First-principles data

Formula; Space group; Functional; Shear modulus G [GPa]; Modulus of elasticity in tension [GPa]
BCuO3; Pmma; r2SCAN+U+rVV10; 55; 138
Li12Zn7CrSi4O24; Pm; r²SCAN; 43; 112
MnRh2Sc2Ti; P-3m1; r²SCAN; 40; 109
Fe3LiMg2Te6; P-31m; r²SCAN; 19; 50
Ge2Zr3; P4/mbm; r²SCAN; 85; 210
CuF2O3W; P21/m; r2SCAN+U+rVV10; 49; 124
IrMn2; Cmmm; r²SCAN; 110; 271
HMnPd4; Amm2; r²SCAN; 57; 152
NbP2S6V; C2; r²SCAN; 13; 33
GaNaSn; P63mc; r2SCAN+rVV10; 33; 78
AsCaIr; P213; r2SCAN+rVV10; 20; 55
K5Ti2F13; Cm; r²SCAN; 8; 21